Simulation summary

compound	space group	case	method	lattice constant a [Å]	lattice constant b [Å]	lattice constant c [Å]	mean distance from the doped site to its 12 nearest neighbours [Å]	change in volume per atom [%]
monoclinic AlTi3C	C2/m	As on the Al site, site fraction 1/7	r²SCAN	5.889	5.881	4.161	2.916	-0.427